formula, space group, system, functional, remark, result
monoclinic TbUSe4, C2/m, -, r2SCAN+rVV10, 4f levels left out, heat of formation with spin-orbit effects included -1.648 eV/atom
orthorhombic CaMgAuGa, Cmc2_1, 197Au Mössbauer resonance, DFT (r2SCAN), -, Mössbauer quadrupole splitting of gold 2.50 mm/s; EFG V_zz (Au) 23.5 ×10²¹ V/m²; asymmetry parameter η of the Au EFG tensor 0.14
monoclinic Ag2PF6, C2/c, -, DFT (r2SCAN), -, dip position in the reflection spectrum 440 nm; R_min at the reflectivity dip 7 %
monoclinic Ba2LaNbO6, C2/m, antisite La on the Ba sublattice, r2SCAN with HSE06 band edges, further charges may be stable, (1+/0) donor level below the conduction band 0.35 eV
tetragonal InIrO4, I4_1md, -, DFT (r2SCAN), -, EFG V_zz (Ir) 33.9 ×10²¹ V/m²; asymmetry parameter η of the Ir EFG tensor 0.24
monoclinic Cu2CdSiSe2S2, C2, F dopant on a S site, hybrid DFT (HSE06), -, (1+/1-) transition level above the valence band 1.67 eV; (1+/1-) transition level below the conduction band 0.20 eV
tetragonal FeNiRh4In2, P4/mmm, -, DFT (r2SCAN), -, barycentre of the filled part of the Fe 3d band referenced to the Fermi energy -4.08 eV; barycentre of the filled part of the Ni 3d band referenced to the Fermi energy -2.48 eV; barycentre of the filled part of the Rh 4d band referenced to the Fermi energy -2.62 eV
hexagonal LaAuGe, P6_3mc, p-type conduction, r2SCAN + SOC, "The undoped crystal's own electrons and holes change the coefficient by 10 μV/K or more up to 10²⁰ per cm³ at 300 K, up to 10²⁰ at 600 K and up to 10²¹ at 900 K, and the second set's often at heavier doping and lower temperature too. Those values, of which some even have their sign reversed, hang on the overlap, and on giving electrons and holes the same relaxation time. r2SCAN can close a real gap", peak relaxation-time-normalized power factor at 600 K 2.9 ×10¹⁰ W/(m K² s)